Computed values

compound	symmetry	system	functional	remark	a_iso(¹⁹F) [MHz]	axial component b of the fluorine-19 hyperfine interaction (A∥ = a_iso + 2b) [MHz]
wurtzite GaN	P63mc	Be on Ga's site next to interstitial F, charge -1, spin 1/2, about Cs symmetry, nucleus: F with 1 Be at 1.54 Å, part of the defect, 2.05 Å from the atom with the most spin	HSE06	in a test radical the isotropic part was over 25% off the all-electron value	532	205
rutile (titanium(IV) oxide)	-	F substituting for O next to F substituting for O, charge +1, spin 1/2, about C1 symmetry, nucleus: F with 3 Ti at 2.12 to 2.14 Å, part of the defect, 6.78 Å from the atom with the most spin	PBEsol on HSE06 geometries	this charge is never the stable one; in a test radical the isotropic part was over 25% off the all-electron value	-0.30	0.12
MgO	Fm-3m	B on Mg's site next to F on O's site, charge -1, spin 1/2, about Cs symmetry, nucleus: F with 4 Mg at 1.88 to 2.18 Å, part of the defect, 2.55 Å from the atom with the most spin	HSE06	in a test radical the isotropic part was over 25% off the all-electron value	56.8	16.5
hafnon (hafnium(IV) silicate)	-	B substituting for Si next to F substituting for O, charge -1, spin 1/2, about Cs symmetry, nucleus: F with 2 Hf at 2.06 to 2.18 Å, part of the defect, 2.64 Å from the atom with the most spin	HSE06	this charge is never the stable one; in a test radical the isotropic part was over 25% off the all-electron value	-2.28	1.57